Calculated properties

Calculations on tetragonal PdCs₂Br₄ (I4/mmm) with r2SCAN+rVV10 yield a magnetic moment per atom of 0.00 μ_B/atom.
With DFT-PBE, we obtain for Hf3Pt15Sn2 (P4/mmm) a calculated band gap E_g of 0.00 eV.